[r2SCAN ΔSCF] alpha-quartz SiO2 in P3221, F on O's site next to a vacancy of O, charge -1, atom: O with 2 Si at 1.59 to 1.75 Å, 2.4 Å from the defect (remark: such values missed their lab check): O 1s core-level binding energy shift from the defect-free crystal = -2.30 eV, initial-state term of ΔEB(O 1s) (defective minus perfect crystal) = -1.88 eV, final-state relaxation contribution to the O 1s BE shift from the perfect-lattice value = -0.42 eV
[scalar-relativistic PBE0] free pair of neutral lithium and potassium atoms, lowest electronic state found, relative to the separated-atom limit (remark: not checked against measurements): interaction energy at a separation of 1.2 Å = 12.49 eV, interaction energy at a separation of 1.3 Å = 8.737 eV, interaction energy at a separation of 1.4 Å = 6.237 eV, interaction energy at a separation of 1.5 Å = 4.561 eV, interaction energy at a separation of 1.6 Å = 3.416 eV, interaction energy at a separation of 1.8 Å = 2.012 eV
[ωB97M-V without VV10//ωB97X-D3(BJ)] gaseous AlMeI, name: iodo(methyl)aluminium (remark: not checked against measurements): isotropic static electronic polarizability = 13.0 Å³
[ωB97M-V//ωB97X-D3(BJ)] gas-phase dissociative ionization e⁻ + SiMe3(OCH2CF3) → SiMe3⁺ + OCH2CF3 + 2 e⁻ (remark: not checked against measurements): thermochemical onset at 0 K = 11.25 eV
[DFT-HSE06] diamond cubic Si, nitrogen interstitial, total spin moment of 1 μB in the 0 charge state and 0 μB in the -1 charge state, with a metastable structure in the -1 charge state (remark: such values missed their lab check): PL band width W(0 K) for hole capture by the -1 state = 0.15 eV
[rev-vdW-DF2] CH3C on N/Ti-terminated TiN(100): minimum bond length from adsorbed-species carbon to surface nitrogen = 1.41 Å, minimum bond length from adsorbed-species carbon to surface titanium = 2.17 Å, intra-adsorbate C–C bond length = 1.51 Å, maximum C–H bond distance in the adsorbate = 1.11 Å
[RPBE] single W adatom on Mo(110) covered by one pseudomorphic Nb layer (remark: not checked against measurements; the added element's arrangement is assumed): lowest-barrier direction's hop activation energy = 0.411 eV
[ωB97M(2) with measured sublimation enthalpies] reaction Rh(C2H4)2(acac)(g) + 18 O3(g) → Rh(s) + 9 CO2(g) + 11/2 H2(g) + 18 O2(g) + 2 H2O(g), acac: acetylacetonate (remark: the same calculation in ωB97M-V missed its lab check): heat of reaction at 298 K (ΔH) = -71.58 eV